aqueous cleavage of the Si-O bond of Si(OH)-O at a corner of the cage Si4O6, whose other corners bear H (a cluster model of SiO2) by OH⁻, 3 additional explicit water molecules, 1 M etchant, associative mechanism by ωB97M-V/SMD//B3LYP-D4 (remark: this method missed its lab check; the change with temperature is unreliable) → maximum Gibbs energy rise from the reactants or any minimum to a later transition state at 80 °C 66.2 kJ mol⁻¹, lg(k/s⁻¹) per bond from Eyring theory at 80 °C and c(etchant) = 1 mol/L 3.1
aqueous Sc-O scission with HF as the etching species (Sc(OH)₂(H₂O)-OSc(OH)₂(H₂O) cluster for Sc₂O₃), plus 3 explicit H2O, etchant conc. 1 M, route beginning with attachment of the incoming group to the metal by ωB97M-V/SMD//B3LYP-D4 (remark: this method missed its lab check; the change with temperature is unreliable; the metal has fewer neighbors than in many solids, so may react far more easily than its film; the metal may hold too few waters; ωB97M-V's barriers on metals are below measured ones; forms with a further bridge, which can be much lower, were left out) → maximum Gibbs energy rise from the reactants or any minimum to a later transition state at 80 °C 55.5 kJ mol⁻¹, lg(k/s⁻¹) per bond from Eyring theory at 80 °C and c(etchant) = 1 mol/L 4.7
HF attack on cluster-modeled low-k organosilicate (SiF₃-CH₃) in water with Si-C bond rupture, 1 further explicit water, etchant at 1 mol/L, associative path by ωB97M-V/SMD//B3LYP-D4 (remark: this method missed its lab check; the change with temperature is unreliable) → maximum Gibbs energy rise from the reactants or any minimum to a later transition state at 80 °C 154.5 kJ mol⁻¹, lg(k/s⁻¹) per bond from Eyring theory at 80 °C and c(etchant) = 1 mol/L -10.0
aqueous-phase Ge–H bond breaking by F⁻ attack on a Ge(GeH₃)(OH)₂–H cluster representing germanium, 3 additional explicit water molecules, 1 M etchant, associative mechanism by ωB97M-V/SMD//B3LYP-D4 (remark: this method missed its lab check; the change with temperature is unreliable; ωB97M-V's barriers for Ge and SiGe are far above those from measured etch rates) → maximum Gibbs energy rise from the reactants or any minimum to a later transition state at 80 °C 158.0 kJ mol⁻¹, lg(k/s⁻¹) per bond from Eyring theory at 80 °C and c(etchant) = 1 mol/L -10.5
aqueous oxidation of the Si-H bond of Si(OSiH3)2(SiH3)-H (a cluster model of silicon's native oxide) by peracetic acid, extra explicit H2O: 3, etchant: 1 mol/L, reaction type: multistep oxidation by ωB97M-V/SMD//B3LYP-D4 (remark: this method missed its lab check; the change with temperature is unreliable) → maximum Gibbs energy rise from the reactants or any minimum to a later transition state at 80 °C 113.9 kJ mol⁻¹, lg(k/s⁻¹) per bond from Eyring theory at 80 °C and c(etchant) = 1 mol/L -4.0
the aqueous cleavage of the Ge-O bond of GeF3-OSiH3 (a cluster model of SiGe's oxide) by H3PO4, 3 further explicit waters, etchant at 1 mol/L, associative path by ωB97M-V/SMD//B3LYP-D4 (remark: this method missed its lab check; the change with temperature is unreliable) → maximum Gibbs energy rise from the reactants or any minimum to a later transition state at 80 °C 54.2 kJ mol⁻¹, lg(k/s⁻¹) per bond from Eyring theory at 80 °C and c(etchant) = 1 mol/L 4.8, maximum Gibbs energy rise from the reactants or any minimum to a later transition state at 160 °C 60.5 kJ mol⁻¹, lg(k/s⁻¹) per bond from Eyring theory at 160 °C and c(etchant) = 1 mol/L 5.7
aqueous cleavage of the Si-O bond of Si(C3H7)(OH)2-OSiH3 (a cluster model of a low-k film or a silane's monolayer) by F⁻, 3 additional explicit water molecules, 1 M etchant, associative mechanism by ωB97M-V/SMD//B3LYP-D4 (remark: this method missed its lab check; the change with temperature is unreliable) → maximum Gibbs energy rise from the reactants or any minimum to a later transition state at 80 °C 78.3 kJ mol⁻¹, lg(k/s⁻¹) per bond from Eyring theory at 80 °C and c(etchant) = 1 mol/L 1.3
breaking of the P–O linkage by the OH⁻ ion in water for phosphosilicate glass modeled as the PO(OH)₂-OPO(OH)₂ cluster, 3 additional explicit water molecules, 1 M etchant, dissociative pathway by ωB97M-V/SMD//B3LYP-D4 (remark: this method missed its lab check; the change with temperature is unreliable) → maximum Gibbs energy rise from the reactants or any minimum to a later transition state at 80 °C 108.9 kJ mol⁻¹, lg(k/s⁻¹) per bond from Eyring theory at 80 °C and c(etchant) = 1 mol/L -3.2
splitting of the Sn–N bond of Sn(OH)₃-NHSn(OH)₃ (a molecular model of the oxidised surface of tin nitride) on reaction with HF in water, plus 3 explicit H2O, etchant conc. 1 M, route beginning with attachment of the incoming group to the metal by ωB97M-V/SMD//B3LYP-D4 (remark: this method missed its lab check; the change with temperature is unreliable; the metal has fewer neighbors than in many solids, so may react far more easily than its film; the metal may hold too few waters; ωB97M-V's barriers on metals are below measured ones; forms with a further bridge, which can be much lower, were left out) → maximum Gibbs energy rise from the reactants or any minimum to a later transition state at 80 °C 55.9 kJ mol⁻¹, lg(k/s⁻¹) per bond from Eyring theory at 80 °C and c(etchant) = 1 mol/L 4.6
the aqueous cleavage of the In-O bond of In(OH)2(H2O)-OIn(OH)2(H2O) (a cluster model of In2O3) by HCl, 3 further explicit waters, etchant at 1 mol/L, its parts already together, a path on which the metal first binds the new group by ωB97M-V/SMD//B3LYP-D4 (remark: this method missed its lab check; the change with temperature is unreliable; the metal has fewer neighbors than in many solids, so may react far more easily than its film; the metal may hold too few waters; ωB97M-V's barriers on metals are below measured ones; forms with a further bridge, which can be much lower, were left out) → maximum Gibbs energy rise from the reactants or any minimum to a later transition state at 80 °C 37.1 kJ mol⁻¹, log₁₀(k_TST/s⁻¹) per bond (80 °C, [preassociated etchant] = 1 M) 7.4
Si–C bond cleavage in the SiC or SiCO cluster model Si(OH)₃-CH(SiH₃)₂ by OH⁻ in aqueous solution, 3 additional explicit water molecules, 1 M etchant, associative mechanism by ωB97M-V/SMD//B3LYP-D4 (remark: this method missed its lab check; the change with temperature is unreliable) → maximum Gibbs energy rise from the reactants or any minimum to a later transition state at 80 °C 75.4 kJ mol⁻¹, lg(k/s⁻¹) per bond from Eyring theory at 80 °C and c(etchant) = 1 mol/L 1.7
neutral Ge–Si bond hydrolysis in GeH(GeH₃)₂–SiH₃ (SiGe cluster model) in water, direct reaction in pure water with 3 more waters included explicitly, no intermediate adduct by ωB97M-V/SMD//B3LYP-D4 (remark: this method missed its lab check; the change with temperature is unreliable; ωB97M-V's barriers for Ge and SiGe are far above those from measured etch rates) → maximum Gibbs energy rise from the reactants or any minimum to a later transition state at 80 °C 209.9 kJ mol⁻¹, log10(k_Eyring/s⁻¹) per bond at 80 °C in pure water -18.2, maximum Gibbs energy rise from the reactants or any minimum to a later transition state at 160 °C 221.4 kJ mol⁻¹, log10(k_Eyring/s⁻¹) per bond at 160 °C in pure water -13.7
the aqueous cleavage of the Ge-H bond of GeH(SiH3)(OH)-H (a cluster model of SiGe) by HF, 3 further explicit waters, etchant at 1 mol/L, associative path by ωB97M-V/SMD//B3LYP-D4 (remark: this method missed its lab check; the change with temperature is unreliable; ωB97M-V's barriers for Ge and SiGe are far above those from measured etch rates) → maximum Gibbs energy rise from the reactants or any minimum to a later transition state at 80 °C 137.9 kJ mol⁻¹, lg(k/s⁻¹) per bond from Eyring theory at 80 °C and c(etchant) = 1 mol/L -7.5
reaction of SiCl(OH)₂-Cl with aqueous H₃O⁺ that breaks the Si-Cl bond by acid hydrolysis, 3 additional explicit water molecules, 1 M etchant, associative mechanism by ωB97M-V/SMD//B3LYP-D4 (remark: this method missed its lab check; the change with temperature is unreliable; probably too high, as the hydronium must stay beside the bond) → maximum Gibbs energy rise from the reactants or any minimum to a later transition state at 80 °C 77.5 kJ mol⁻¹, lg(k/s⁻¹) per bond from Eyring theory at 80 °C and c(etchant) = 1 mol/L 1.4, maximum Gibbs energy rise from the reactants or any minimum to a later transition state at 160 °C 93.6 kJ mol⁻¹, lg(k/s⁻¹) per bond from Eyring theory at 160 °C and c(etchant) = 1 mol/L 1.7
aqueous cleavage of the Si-Cl bond of Si(OSiH3)3-Cl (a cluster model of SiO2 with leftover Cl) by acid hydrolysis with H3O⁺, 3 additional explicit water molecules, 1 M etchant, associative mechanism by ωB97M-V/SMD//B3LYP-D4 (remark: this method missed its lab check; the change with temperature is unreliable; probably too high, as the hydronium must stay beside the bond) → maximum Gibbs energy rise from the reactants or any minimum to a later transition state at 80 °C 91.4 kJ mol⁻¹, lg(k/s⁻¹) per bond from Eyring theory at 80 °C and c(etchant) = 1 mol/L -0.7, maximum Gibbs energy rise from the reactants or any minimum to a later transition state at 160 °C 109.7 kJ mol⁻¹, lg(k/s⁻¹) per bond from Eyring theory at 160 °C and c(etchant) = 1 mol/L -0.3
wet-etch reaction in which liquid water breaks the Ge-Ge bond of germanium modeled as a Ge(GeH₃)(OH)₂-GeH₃ cluster, associative mechanism, in pure water, 3 extra water molecules treated explicitly by ωB97M-V/SMD//B3LYP-D4 (remark: this method missed its lab check; the change with temperature is unreliable; ωB97M-V's barriers for Ge and SiGe are far above those from measured etch rates) → maximum Gibbs energy rise from the reactants or any minimum to a later transition state at 80 °C 145.6 kJ mol⁻¹, log10(k_Eyring/s⁻¹) per bond at 80 °C in pure water -8.7, maximum Gibbs energy rise from the reactants or any minimum to a later transition state at 160 °C 160.4 kJ mol⁻¹, log10(k_Eyring/s⁻¹) per bond at 160 °C in pure water -6.4
breaking of the P–O linkage by the HF₂⁻ ion in water for phosphosilicate glass modeled as the PO(OH)₂-OPO(OH)₂ cluster, 3 additional explicit water molecules, 1 M etchant, associative mechanism by ωB97M-V/SMD//B3LYP-D4 (remark: this method missed its lab check; the change with temperature is unreliable) → maximum Gibbs energy rise from the reactants or any minimum to a later transition state at 80 °C 84.2 kJ mol⁻¹, lg(k/s⁻¹) per bond from Eyring theory at 80 °C and c(etchant) = 1 mol/L 0.4
aqueous cleavage of the Ge-H bond of GeH(GeH3)2-H (a cluster model of germanium) by water (helped by F⁻), 3 extra explicit H2O, [etchant] = 1 M, direct route, no adduct by ωB97M-V/SMD//B3LYP-D4 (remark: this method missed its lab check; the change with temperature is unreliable; ωB97M-V's barriers for Ge and SiGe are far above those from measured etch rates) → maximum Gibbs energy rise from the reactants or any minimum to a later transition state at 80 °C 170.7 kJ mol⁻¹, lg(k/s⁻¹) per bond from Eyring theory at 80 °C and c(etchant) = 1 mol/L -12.4
aqueous cleavage of the Si-O bond of Si(CH2SiH3)(OH)2-OSiH3 (a cluster model of a low-k film or a silane's monolayer) by H3PO4, 3 additional explicit water molecules, 1 M etchant, associative mechanism by ωB97M-V/SMD//B3LYP-D4 (remark: this method missed its lab check; the change with temperature is unreliable) → maximum Gibbs energy rise from the reactants or any minimum to a later transition state at 80 °C 101.3 kJ mol⁻¹, lg(k/s⁻¹) per bond from Eyring theory at 80 °C and c(etchant) = 1 mol/L -2.1, maximum Gibbs energy rise from the reactants or any minimum to a later transition state at 160 °C 120.1 kJ mol⁻¹, lg(k/s⁻¹) per bond from Eyring theory at 160 °C and c(etchant) = 1 mol/L -1.5
aqueous cleavage of the Si-O bond of Si(OH)2F-OSi(OH)3 (a cluster model of SiO2) by water (helped by NH4⁺), 3 additional explicit water molecules, 1 M etchant, associative mechanism by ωB97M-V/SMD//B3LYP-D4 (remark: this method missed its lab check; the change with temperature is unreliable) → maximum Gibbs energy rise from the reactants or any minimum to a later transition state at 80 °C 74.5 kJ mol⁻¹, lg(k/s⁻¹) per bond from Eyring theory at 80 °C and c(etchant) = 1 mol/L 1.9
Si–H oxidation in SiH(SiH₃)₂–H (Si cluster model) by H₂SO₅(aq), 3 additional explicit water molecules, 1 M preassociated etchant, single-step oxidation by ωB97M-V/SMD//B3LYP-D4 (remark: this method missed its lab check; the change with temperature is unreliable; B3LYP-D4 and ωB97M-V disagree, so the saddle may be misplaced; probably too high, as this functional overestimates saddles with a long O-O bond) → maximum Gibbs energy rise from the reactants or any minimum to a later transition state at 80 °C 153.9 kJ mol⁻¹, log₁₀(k_TST/s⁻¹) per bond (80 °C, [preassociated etchant] = 1 M) -9.9, maximum Gibbs energy rise from the reactants or any minimum to a later transition state at 130 °C 162.1 kJ mol⁻¹, log₁₀(k_TST/s⁻¹) per bond (130 °C, [preassociated etchant] = 1 M) -8.1
the aqueous cleavage of the Ge-H bond of GeH(GeH3)2-H (a cluster model of germanium) by H2F3⁻, 3 further explicit waters, etchant at 1 mol/L, direct path with no adduct by ωB97M-V/SMD//B3LYP-D4 (remark: this method missed its lab check; the change with temperature is unreliable; ωB97M-V's barriers for Ge and SiGe are far above those from measured etch rates) → maximum Gibbs energy rise from the reactants or any minimum to a later transition state at 80 °C 144.5 kJ mol⁻¹, lg(k/s⁻¹) per bond from Eyring theory at 80 °C and c(etchant) = 1 mol/L -8.5
aqueous Si-O scission with HCl as the etching species (Si(OSiH₃)₂F-OSiH₃ cluster for SiO₂), 3 more waters included explicitly, 1 mol dm⁻³ etchant with its components already associated, proceeds associatively by ωB97M-V/SMD//B3LYP-D4 (remark: this method missed its lab check; the change with temperature is unreliable) → maximum Gibbs energy rise from the reactants or any minimum to a later transition state at 80 °C 96.5 kJ mol⁻¹, log₁₀(k_TST/s⁻¹) per bond (80 °C, [preassociated etchant] = 1 M) -1.4
rupture of the silicon–oxygen bond of the low-k organosilicate model compound Si(CH₃)(OH)₂-OSiH₃ by the H₂F₃⁻ anion in an aqueous medium, 3 additional explicit water molecules, 1 M etchant, associative mechanism by ωB97M-V/SMD//B3LYP-D4 (remark: this method missed its lab check; the change with temperature is unreliable) → maximum Gibbs energy rise from the reactants or any minimum to a later transition state at 80 °C 62.3 kJ mol⁻¹, lg(k/s⁻¹) per bond from Eyring theory at 80 °C and c(etchant) = 1 mol/L 3.7
the aqueous cleavage of the Ga-N bond of Ga(OH)2(H2O)-NHGa(OH)2(H2O) (a cluster model of GaN) by NH2OH (by its O), 3 further explicit waters, etchant at 1 mol/L, a path on which the metal first binds the new group by ωB97M-V/SMD//B3LYP-D4 (remark: this method missed its lab check; the change with temperature is unreliable; the metal has fewer neighbors than in many solids, so may react far more easily than its film; the metal may hold too few waters; ωB97M-V's barriers on metals are below measured ones; forms with a further bridge, which can be much lower, were left out) → maximum Gibbs energy rise from the reactants or any minimum to a later transition state at 80 °C 57.9 kJ mol⁻¹, lg(k/s⁻¹) per bond from Eyring theory at 80 °C and c(etchant) = 1 mol/L 4.3
the aqueous cleavage of the Si-N bond of Si(OH)3-NHSiH3 (a cluster model of silicon nitride) by F⁻, 1 further explicit water, etchant at 1 mol/L, associative path by ωB97M-V/SMD//B3LYP-D4 (remark: this method missed its lab check; the change with temperature is unreliable; with so few waters the separated reactants lie too high, so the etchant seems too reactive; ωB97M-V's Si-N barriers are far below those from measured etch rates) → maximum Gibbs energy rise from the reactants or any minimum to a later transition state at 80 °C 48.5 kJ mol⁻¹, lg(k/s⁻¹) per bond from Eyring theory at 80 °C and c(etchant) = 1 mol/L 5.7
neutral Ga–As bond hydrolysis in GaCl₂(H₂O)–AsH₂ (GaAs cluster model) in water, +3 explicit H2O, pure H2O, hydrolysis by ωB97M-V/SMD//B3LYP-D4 (remark: this method missed its lab check; the change with temperature is unreliable; the metal has fewer neighbors than in many solids, so may react far more easily than its film; the metal may hold too few waters; ωB97M-V's barriers on metals are below measured ones) → maximum Gibbs energy rise from the reactants or any minimum to a later transition state at 80 °C 75.6 kJ mol⁻¹, log10(k_Eyring/s⁻¹) per bond at 80 °C in pure water 1.7, maximum Gibbs energy rise from the reactants or any minimum to a later transition state at 160 °C 89.8 kJ mol⁻¹, log10(k_Eyring/s⁻¹) per bond at 160 °C in pure water 2.1
water-induced Ge–H bond scission in the GeH(GeH₃)F–H cluster model of Ge in aqueous media, associative mechanism, in pure water, 3 extra water molecules treated explicitly by ωB97M-V/SMD//B3LYP-D4 (remark: this method missed its lab check; the change with temperature is unreliable; ωB97M-V's barriers for Ge and SiGe are far above those from measured etch rates) → maximum Gibbs energy rise from the reactants or any minimum to a later transition state at 80 °C 151.9 kJ mol⁻¹, log10(k_Eyring/s⁻¹) per bond at 80 °C in pure water -9.6, maximum Gibbs energy rise from the reactants or any minimum to a later transition state at 160 °C 165.8 kJ mol⁻¹, log10(k_Eyring/s⁻¹) per bond at 160 °C in pure water -7.0
Sc–N bond cleavage in Sc(OH)₂(H₂O)-NHSc(OH)₂(H₂O) (a cluster model of ScN) by HF₂⁻ in aqueous solution, plus 3 explicit H2O, etchant conc. 1 M, route beginning with attachment of the incoming group to the metal by ωB97M-V/SMD//B3LYP-D4 (remark: this method missed its lab check; the change with temperature is unreliable; the metal has fewer neighbors than in many solids, so may react far more easily than its film; the metal may hold too few waters; ωB97M-V's barriers on metals are below measured ones; forms with a further bridge, which can be much lower, were left out) → maximum Gibbs energy rise from the reactants or any minimum to a later transition state at 80 °C 52.1 kJ mol⁻¹, lg(k/s⁻¹) per bond from Eyring theory at 80 °C and c(etchant) = 1 mol/L 5.2
aqueous Si(OSiH₃)(OH)F-OSiH₃ + F⁻ reaction (Si–O cleavage, SiO₂ cluster model), 3 additional explicit water molecules, 1 M etchant, associative mechanism by ωB97M-V/SMD//B3LYP-D4 (remark: this method missed its lab check; the change with temperature is unreliable) → maximum Gibbs energy rise from the reactants or any minimum to a later transition state at 80 °C 82.0 kJ mol⁻¹, lg(k/s⁻¹) per bond from Eyring theory at 80 °C and c(etchant) = 1 mol/L 0.7
the aqueous cleavage of the Si-Si bond of SiH3-SiH3 (a cluster model of silicon) by OH⁻, 3 further explicit waters, etchant at 1 mol/L, associative path by ωB97M-V/SMD//B3LYP-D4 (remark: this method missed its lab check; the change with temperature is unreliable) → maximum Gibbs energy rise from the reactants or any minimum to a later transition state at 80 °C 60.4 kJ mol⁻¹, lg(k/s⁻¹) per bond from Eyring theory at 80 °C and c(etchant) = 1 mol/L 3.9
the aqueous cleavage of the Ge-N bond of Ge(OH)3-NHGeH3 (a cluster model of germanium oxynitride) by HF with H3O⁺, 3 further explicit waters, etchant at 1 mol/L, its parts already together, associative path by ωB97M-V/SMD//B3LYP-D4 (remark: this method missed its lab check; the change with temperature is unreliable) → maximum Gibbs energy rise from the reactants or any minimum to a later transition state at 80 °C 56.4 kJ mol⁻¹, log₁₀(k_TST/s⁻¹) per bond (80 °C, [preassociated etchant] = 1 M) 4.5